Calculated properties

At the r2SCAN level, the (001) Ti2VC2 surface (C2/m, monoclinic) (16.6 Å film) shows an E_vac − E_F of 2.91 eV.
At the HSE06 level, the (100) Sn4GeTe5 surface (I4, tetragonal) (14.7 Å film) shows an E_surf of 0.20 J/m^2.
At the r2SCAN level, neutral antisite Se on the S sublattice (Se(S)) (next to 4 Mg) in Mg3Cd3S2Se4 (P3m1, trigonal) (36-atom cell, from the pure elements) shows an E_form of 0.31 eV.
According to PBEsol, a neutral In vacancy (V(In)) (next to 3 N and 1 P) in In2Al2NP3 (P3m1, trigonal) (32-atom cell) (remark: doubtful: the moment doesn't fit the electron count, so bands are partly filled on this k-mesh) has a total spin magnetic moment of the cell of 1.444 μB and a largest local magnetic moment (spin contribution) of 0.486 μB.
At the MS1 level, SrAuP (P-6m2, hexagonal) shows an electronic DOS in a window of about ±0.2 eV centered on the Fermi energy of 0.258 states/eV per atom and a mean Fermi speed of 3.919 10⁵ m/s.
At the r2SCAN level, Pt4NiAl4Co (Amm2) shows a longitudinal acoustic velocity (polycrystalline average) of 4.987 km/s, an isotropic aggregate V_S of 2.549 km/s and a Debye characteristic temperature from elastic data of 355.3 K.
According to r2SCAN, Cl incorporated on the S sublattice (Cl(S)) in MgHg3S4 (P-43m, cubic) (1 in 32) has an a of 5.880 Å, an average bond length at the dopant site (4 nearest neighbors) of 2.881 Å and a per-atom volume change ΔV/V_0 of 1.106 %.
At the r2SCAN level, the (010) In3Ga2As3Sb2 surface (Imm2, orthorhombic) (4.3 Å film) shows an E_surf of 0.44 J/m^2.
At the HSE12s level, a thin film exposing the (001) face of Nb2Co7 (about 12 Å thick, with Cu for the outermost Co) shows a calculated E_g of 0.00 eV.
At the r²SCAN+rVV10 level, Ir6Al2B (Fm-3m, cubic) shows an electronic DOS in a window of about ±0.2 eV centered on the Fermi energy of 0.510 states/eV per atom.
At the HSE06 level, the (110) Sc4Rh5In surface (P4/mmm, tetragonal) (4.5 Å film) shows a calculated E_g of 0.00 eV.
According to r2SCAN, the (100) La2Pd2In surface (P4/mbm, tetragonal) (7.8 Å film) has an E_surf of 1.21 J/m^2.
According to HSE06+D3(BJ), Ta3W3S6SbTe5 (Cm, monoclinic) (middle pair) has an electronic DOS in a window of about ±0.4 eV centered on the Fermi energy of 0.242 states/eV per atom.
At the HSE12s+SOC level, the (110) Zr2NbIn surface (P4/mmm, tetragonal) (5.0 Å film) shows an electronic DOS in a window of about ±0.2 eV centered on the Fermi energy of 1.040 states/eV per atom.
At the PBEsol level, the (100) surface of CaHfV2O8 (I-4m2) (3.5 Å film) shows an E_surf of 0.66 J/m^2.
According to PBEsol, Pd3NiGa4 (R3, rhombohedral) has an electronic DOS in a window of about ±0.4 eV centered on the Fermi energy of 0.314 states/eV per atom, a modulus of rigidity (Hill average) of 58.59 GPa, a polycrystalline Young's modulus (Hill) of 156.4 GPa, an elastic constant C11 of 241.9 GPa, an elastic constant C12 of 124.3 GPa and an elastic constant C13 of 112.7 GPa.